With r2SCAN+rVV10, we obtain for the reaction N-H* + Ru(C6H6)(chd) → N-Ru(C6H6)(chd·H)* (Ru(C6H6)(chd) = (benzene)(1,3-cyclohexadiene)ruthenium) on a-Si3N4 with 4.3 NH2/nm² and 4.3 NH/nm² (1.16 nm² of surface per supercell) (remark: this method missed its lab check on barriers; a lower path may exist; its edge-sharing tetrahedra may be unusually reactive; one patch of a glass that a learned potential made; other bonds change too; the slab has a lower form) an activation barrier (from the adsorbed state) of 1.84 eV and a transition-state energy (relative to the separated reactants) of 0.92 eV.